First-principles data

When the In_Hf defect in HfO₂ (Pca2₁) (charge +1, spin 1, about C1 symmetry, nucleus: Hf with 7 O at 2.03 to 2.18 Å, 3.16 Å from the atom with the most spin) is calculated with r2SCAN on HSE06 geometries (remark: a lower, rearranged state exists; the electron may be partly the host's own; the isotropic part lacks core polarization), the isotropic hyperfine coupling constant of ¹⁷⁷Hf is -13.0 MHz and the ¹⁷⁷Hf dipolar HFC A_dip (A∥ = A_iso + 2A_dip) is 0.35 MHz.